| Compound | Space group | Functional | Remark | Result |
|---|---|---|---|---|
| tetragonal K₂TlInCl₈ | I-4 | PBEsol | doubtful | directionally averaged hole effective mass (harmonic mean) 2.502 mₑ |
| orthorhombic BiAs₃S₆ | Pmc2₁ | LDA | - | directionally averaged hole effective mass (harmonic mean) 0.880 mₑ |
| trigonal Ti₂Sn₃S₁₀ | P-3m1 | r2SCAN+D3(BJ) | - | directionally averaged hole effective mass (harmonic mean) 1.156 mₑ |
| monoclinic ordered SiTe₁.₅S₀.₅ | C2 | TASK | - | directionally averaged hole effective mass (harmonic mean) 0.880 mₑ |
| Al5As4Sb | I-4 | r²SCAN | - | directionally averaged hole effective mass (harmonic mean) 0.257 mₑ |
| triclinic Au₂In₂TeSe₃ | P1 | LDA | - | directionally averaged hole effective mass (harmonic mean) 0.330 mₑ |
| CsLiCdO2 | C2/m | r2SCAN+D3(BJ)-ATM | doubtful | directionally averaged hole effective mass (harmonic mean) 2.302 mₑ |
| monoclinic Mg₂SnGeO₆ | C2/m | r²SCAN | doubtful | directionally averaged hole effective mass (harmonic mean) 1.966 mₑ |
| monoclinic MgCdZnTe₂Se | C2 | AM05 | - | directionally averaged hole effective mass (harmonic mean) 0.270 mₑ; MgCdZnSe₃–MgCdZnTe₃ mixing energy (Imm2 endmembers as reference) 17.06 meV/atom |
| tetragonal Ba₂ZrPbO₆ | I4/m | PBEsol | doubtful | directionally averaged hole effective mass (harmonic mean) 2.670 mₑ |
| monoclinic In₃GaS₂Se₄ | Cm | r²SCAN | - | directionally averaged hole effective mass (harmonic mean) 0.484 mₑ; highest zone-center phonon frequency of the computed cell 367.0 cm^-1; In₂SSe₂–Ga₂SSe₂ mixing energy (I41md endmembers as reference) -0.243 meV/atom |
| monoclinic SnZnSe₂ | Cm | PBEsol | - | directionally averaged hole effective mass (harmonic mean) 0.513 mₑ |